Simulation summary

We ran r2SCAN meta-GGA on NbAl₃ (I4/mmm, No. 139) (D0₂₂ structure, uniaxial strain (not stress) normal to (100), lateral lattice constrained) and found that its longitudinal stiffness coefficient in the linear elastic regime is 266 GPa.